DFT results

formula	symmetry	system	method	remark	migration barrier in all three dimensions [eV]	dissolution energy of Ta at the rate-limiting saddle point (reference: bulk tantalum) [eV]	activation energy for migration as a true interstitial, with no stop on a host atom's site [eV]
TiC (titanium monocarbide)	Fm3̄m, No. 225	Taᵢ migration	optB86b-vdW on r2SCAN geometries	not checked against measurements; a lower path may be missing	3.39	10.96	0.59